DD-PBE0 on HSE06 geometries run on diamond (carbon), ruthenium substitutional, charge +1, spin 1/2, about D2d symmetry, nucleus: C with 4 C at 1.54 to 1.56 Å, 2.96 Å from the atom with the most spin, mean of 8 alike finished: isotropic ¹³C hyperfine coupling constant = -1.20 MHz, axial component b of the carbon-13 hyperfine tensor (A∥ = a + 2b) = 0.64 MHz, Voronoi spin population of the atom = -0.001 electrons
HSE06 run on 4H-SiC (P63mc), Os on Si's site, 4H polytype, charge +1, spin 1/2, on the quasi-cubic site of Si, about Cs symmetry, nucleus: C with 4 Si at 1.87 to 1.89 Å, 4.38 Å from the atom with the most spin, mean of 2 alike finished: isotropic ¹³C hyperfine coupling constant = 2.18 MHz, axial component b of the carbon-13 hyperfine tensor (A∥ = a + 2b) = 0.87 MHz, Voronoi spin population of the atom = 0.007 electrons, Np↑ − Np↓ in the atom's PAW sphere = 0.004 electrons